HfTa8Nb2 [C2/m] by r2SCAN meta-GGA => elastic modulus c44 57.4 GPa, elastic modulus c55 50.5 GPa, elastic modulus c66 53.4 GPa, elastic modulus c15 2.1 GPa, elastic modulus c25 -0.4 GPa, elastic modulus c35 1.2 GPa